Computed values

Crystal & Space group & System & Method & Remark & Result \\
\hline
β-molybdenum ditelluride & - & ultrathin sheet, 1 ML & PBE+D3(BJ) & - & ΔE$_{f}$ -0.1 eV atom⁻¹ \\
Al$_{3}$BP$_{4}$ & No. 215 & - & PBEsol & - & Voigt–Reuss–Hill shear modulus 58.17 GPa; polycrystalline Young's modulus (Hill) 146.2 GPa; enthalpy of mixing ΔH$_{mix}$ from the F-43m end members BP and AlP 159.3 meV atom⁻¹; isotropic Poisson ratio (VRH) 0.256; Vickers hardness H$_{V}$ from an empirical formula 8.784 GPa; aggregate compressional wave velocity V$_{P}$ 8.445 km/s \\
PdPtTeSeS$_{2}$ & - & ultrathin sheet & PBEsol & doubtful & ionisation energy 5.0 eV \\
PtCo$_{2}$NiAl$_{4}$ & No. 123 & - & SevenNet-l3i5 (machine-learned potential) & - & elastic stiffness coefficient c$_{44}$ 70.94 GPa; largest normal-mode wavenumber at the simulation cell's Brillouin-zone center 377.1 cm⁻¹; enthalpy of mixing ΔH$_{mix}$ from the P4/mmm end members PtNi$_{3}$Al$_{4}$ and PtCo$_{3}$Al$_{4}$ -8.056 meV atom⁻¹ \\